Compound & Case & Functional & Remark & Result \\
\hline
a-SiO$_2$ (4.1 OH/nm²) & tricarbonyl(2,3-dimethylbutadiene)ruthenium adsorbed on a full inhibitor layer of acetic acid (bound by AcOH + OH* → C2H3O2* + H2O; 3.4 per nm²), less one molecule per cell,, 1.45 nm² supercell & transition-state theory on optB88-vdW//r2SCAN+rVV10 & not checked against measurements; one patch of a glass that a learned potential made; the slab has a lower form; with estimated vibrations & Arrhenius activation energy of molecular desorption (250 °C) 0.86 eV; log10 of the rate constant of molecular desorption in s⁻¹ (150 °C) 8.2; log10 of the rate constant of molecular desorption in s⁻¹ (250 °C) 10.2; log10 of the rate constant of molecular desorption in s⁻¹ (350 °C) 11.5 \\
CH$_3$C(C)CH$_2$ on Mo/N-terminated β-Mo$_2$N(001) & - & RPBE//rev-vdW-DF2 & the same calculation in rev-vdW-DF2 missed its lab check & formation energy (against CH4(g) and H2(g)) 4.21 eV \\
N occupying the oxygen site in underdense a-InGaZnO$_4$ (ρ = 5.53 g cm⁻³) & Fermi level at the CB minimum, reservoirs ½N$_2$ and ½O$_2$ & r²SCAN & a learned potential made the glass; not checked against measurements, and a related check on crystals missed & standard deviation over sites of the formation energy (charge +1) 0.44 eV; standard deviation over sites of the formation energy (charge -1) 0.19 eV \\
gas-phase reaction FeCpI(CO)2 → FeCp(CO)2 + I & - & a collision-limit estimate on ωB97M-V//PBE0-D3(BJ) & not checked against measurements; unsure, as CCSD(T) disagrees & log10 of an upper bound on the high-pressure rate constant in s⁻¹ (200 °C) -3.6; log10 of an upper bound on the high-pressure rate constant in s⁻¹ (300 °C) 0.0; log10 of an upper bound on the high-pressure rate constant in s⁻¹ (400 °C) 2.6 \\
SiCl$_2$N(CH$_3$)$_2$* → SiClN(CH$_3$)$_2$* + Cl* step on the Si-terminated RhSi(011) slab (MnP prototype, axes b < a < c) & - & rev-vdW-DF2 & this method missed its lab check & activation barrier from the adsorbed reactant 0.22 eV \\
(benzene)(1,3-cyclohexadiene)ruthenium adsorbed on hydroxylated α-Al2O3(0001), with 15.3 bridging OH per nm² & 0.73 intact molecules per nm² & ωB97M-V//r2SCAN+rVV10 & not checked against measurements & adsorption energy (negative if bound) -0.94 eV \\
sinoite (disilicon dinitride oxide) & $\mathrm{Ag_{i}}$ & DD-RSH-CAM & a lower state may be missing; the carriers may be the host's own; a further charge may be stable; this method missed its lab check & highest stable charge 1 e; lowest stable charge -1 e \\
interstitial hydrogen in amorphous indium zinc oxide (In:Zn = 1:3) & mean of the samples & r²SCAN & a learned potential made the glass; the activation energy is too high, to judge by measurements & long-range migration barrier from the deepest site (charge +1) 1.36 eV \\
gaseous V(OMe)2 & name: dimethoxovanadium & PBE0-D3(BJ)//ωB97X-D3(BJ) & not checked against measurements & vertical ionization energy 7.25 eV; adiabatic ionization energy 7.11 eV; vertical electron affinity 0.12 eV; adiabatic electron affinity 0.16 eV; anion vertical detachment energy 0.15 eV \\
dissociative electron attachment to gas-phase RuF2(CO) yielding RuF(CO)⁻ + F & - & B2GP-PLYP-D3(BJ)//ωB97X-D3(BJ) & not checked against measurements & thermochemical threshold energy at 0 K 1.66 eV \\
SiF$_3$CH$_3$ on the Si-terminated PtSi(011) surface (axes b < a < c) & - & detailed balance with unit sticking on rev-vdW-DF2 & this method missed its lab check on binding energies & log10 of the desorption rate constant in s⁻¹ (200 °C) 12.9; log10 of the desorption rate constant in s⁻¹ (300 °C) 13.2; log10 of the desorption rate constant in s⁻¹ (400 °C) 13.4 \\
gaseous SiF(OMe)3 & - & PBE0-D3(BJ) & - & dipole moment 0.15 D; HOMO energy -8.54 eV; calculated HOMO-LUMO gap 8.40 eV; zero-point energy 346.8 kJ/mol; standard entropy at 298 K 437 J/(mol K); harmonic wavenumber of the strongest infrared band 1158 cm-1 \\
amorphous TiO2 with 4.1 OH per nm² & reaction O-H* + MoO2Cl2 → O-MoO2Cl* + HCl at a full inhibitor layer of butanethiol (bound by BuSH + OH* → C4H9S* + H2O; 2.7 per nm²), 1.46 nm² cell & r2SCAN+rVV10 & an unconfirmed saddle; one patch of a glass that a learned potential made & Bader charge of the reacting H atom at the transition state 0.47 e; Bader charge of the reacting Mo atom at the transition state 2.46 e; Bader charge of the reacting Cl atom at the transition state -0.51 e \\
zinc-blende Si$_{0.5}$Ge$_{0.5}$ & $\mathrm{Fe_{i}}$, an ordered alloy, charge 0, spin 1, about Td symmetry, nucleus: Si with 4 Ge at 2.40 to 2.42 Å and 1 Fe at 2.42 Å, 2.42 Å from the atom with the most spin, mean of 4 alike & HSE06 & - & net spin on the atom (in its Voronoi cell) 0.001 electrons; net s spin on the atom (in its PAW sphere) -0.001 electrons; net p spin on the atom (in its PAW sphere) 0.009 electrons; net d spin on the atom (in its PAW sphere) -0.006 electrons \\
a-In–Ga–Zn–O with cation ratio In:Ga:Zn = 2:3:1 & In atom (bonded to 6 O; 3.02 Å from the defect) at interstitial H (charge -1; as H on metal; nearest metals Ga at 1.6 Å, Zn at 1.7 Å, Ga at 2.5 Å, Ga at 3.0 Å and In at 3.0 Å) & LAK on r2SCAN geometries & such values missed their lab check, which had only other elements; a learned potential made the glass; usually not the lowest form at this charge; includes a lasting rearrangement of the glass & quadrupole coupling C_Q of ¹¹⁵In -151 MHz \\
H at an interstitial site in amorphous In-Ga-Zn oxide (In:Ga:Zn = 4:2:3 at. ratio) & total charge +1, hydroxyl with metal–O distances 2.13 Å (In), 2.16 Å (Zn), 2.22 Å (In), H lying 2.22 Å from the nearest other O & r²SCAN & a learned potential made the glass; this method's wavenumbers just missed their lab check & harmonic O-H stretch wavenumber 3580 cm-1; O-H bond length 0.976 Å; Bader charge of H 0.62 e \\